Computed values

| Compound | System | Functional | Shortest P-Co distance from the solute [Å] | Shortest P-Si distance from the solute [Å] | Bader charge of the P solute [e] | Voronoi volume of the P solute [Å³] |
|---|---|---|---|---|---|---|
| P replacing Si at the Σ3 (112)[1-10] symmetrical tilt grain boundary in C1 CoSi2 | most stable site, one solute atom per 1.04 nm² | r2SCAN | 2.16 | 2.56 | -0.47 | 13.2 |